When CuI adsorbed on the Al-terminated θ-CuAl2(001) surface is calculated with rev-vdW-DF2, the shortest adsorbate-surface Cu-Cu bond length is 2.38 angstrom, the nearest surface Al distance from adsorbate Cu is 2.47 angstrom, the nearest surface Al distance from adsorbate I is 2.84 angstrom and the Cu–I bond distance in the adsorbate is 2.55 angstrom.